Y2TaBiO8 (I-4m2) | r2SCAN | atomic volume: 15 Å3/atom
Cs$_{2}$CaCd$_{2}$O$_{4}$ (No. 12), neutral calcium on the cadmium site, calculated in a cell of 27 atoms | r2SCAN | computed largest energy gap near the Fermi level: 1.941 eV | computed occupied-unoccupied gap: 1.941 eV
Ca2RhNiGe2 (P-4m2), neutral Ca vacancy, 24-atom cell | PBEsol | N(E) within ~0.4 eV of E$_{F}$: 0.729 states/eV per atom
VCo3 (Pm-3m), Pd substituting for Co, 1 in 24 | r2SCAN | unit-cell parameter a: 3.494 angstrom | mean distance between the dopant and its 12 nearest neighbours: 2.525 angstrom | per-atom volume change ΔV/V$_{0}$: 1.561 %
ZnLaSn (No. 139) | HSE06 | bulk modulus B: 58 GPa
Pt5Al (C2/m), (100) surface, 17.2 Å film | r2SCAN | work function Φ: 5.4 eV
β-TaNO, cobalt-on-tantalum substitution, 1 out of 8 | N12 (remark: doubtful: it includes the strain energy of another functional's geometry) | substitution energy E$_{sub}$: 7.7 eV
La$_{3}$Al$_{4}$Si$_{6}$ (No. 164) | r2SCAN | unit-cell parameter a: 4.193 angstrom | c-axis lattice parameter: 18.59 angstrom
TiCo$_{2}$Si, (110)-oriented slab, slab thickness of about 8 Å | PBEsol | N(E) within ~0.2 eV of E$_{F}$: 0.793 states/eV per atom | near-E$_{F}$ spin polarization: 0.14 %
RuAgCuO4 (Imma), Ir substituting for Ru, 1 in 4 | r2SCAN | unit-cell parameter a: 5.613 angstrom | unit-cell parameter b: 6.094 angstrom | c-axis lattice parameter: 9.953 angstrom | mean distance between the dopant and its 6 nearest neighbours: 1.981 angstrom | per-atom volume change ΔV/V$_{0}$: 0.477 %
Ti$_{2}$ZnSb$_{3}$ (No. 115), neutral vacant titanium site, relative to the pure elements, supercell of 24 atoms | LDA (remark: doubtful: it includes the strain energy of another functional's geometry) | formation energy E$_{f}$: 2.4 eV
CaZrNbVO$_{8}$ (No. 119) | PBEsol | atomic volume: 13 Å3/atom